Simulation summary

clean molybdenum (110) surface, reaction MoCl5 → MoCl4* + Cl* at a full inhibitor layer of methanesulfonic acid (bound by MeSO3H → CH3SO3* + ½ H2; 5.9 per nm²), 1.54 nm² supercell by r2SCAN+rVV10 (remark: the inhibitors move aside, over an unknown barrier) => reacting Mo-Cl distance at the transition state (shorter of two) 2.72 Å, reacting Mo-Cl distance at the transition state (longer of two) 3.06 Å
bare W(110), reaction MoCl5 → MoCl4* + Cl* at a full inhibitor layer of benzaldehyde (bound by benzaldehyde → C7H5O* + ½ H2; 2.0 per nm²), 1.48 nm² cell by r2SCAN+rVV10 (remark: an unconfirmed saddle; other bonds change too; the inhibitors move aside, over an unknown barrier) => reacting Mo-Cl distance at the transition state 2.77 Å, reacting Mo-W distance at the transition state 2.71 Å, reacting Cl-W distance at the transition state 2.48 Å